Within DFT-r2SCAN, bulk CdTe (F-43m) in which 6.25% of the tellurium sites are occupied by bromine (impurity density 9.0×10²⁰ cm⁻³) (ordered doping with neutral centers, lattice parameters constrained to undoped r2SCAN+rVV10 values, excluding spin-orbit coupling) (remark: not checked against measurements; the Fermi level is uncertain; the sampled k-points may miss some valleys) is found to have a Fermi level above the conduction band edge of 1.125 eV.